We ran MS-B86bl on AuAg (space group R-3m) and found that its cell volume per atom is 17.1 Å³ per atom. When Zn$_{2}$Rh$_{4}$HfMg (space group I4mm) is calculated with r2SCAN, the cell volume per atom is 14.5 Å³ per atom. We ran TM on In$_{4}$Ag$_{5}$Ni (space group C2/m) and found that its cell volume per atom is 20.0 Å³ per atom. When Ba2La2Cu2Se3S3 (space group Pm) is calculated with HSE06, the cell volume per atom is 27.9 Å³ per atom. When Bi$_{2}$Ca$_{6}$O (space group Fm-3m) is calculated with PBEsol, the cell volume per atom is 26.7 Å³ per atom. We ran rigid-ion Morse (force field) on Zn$_{3}$Mg$_{4}$O$_{7}$ (space group R-3m) ((0001) biaxial strain, ε = -2%) and found that its cell volume per atom is 9.1 Å³ per atom. When Ag$_{8}$Au (space group I4/mmm) is calculated with r2SCAN, the cell volume per atom is 17.3 Å³ per atom. We ran HSE06 on delafossite PdCoO2 (space group R-3m) and found that its cell volume per atom is 10.2 Å³ per atom.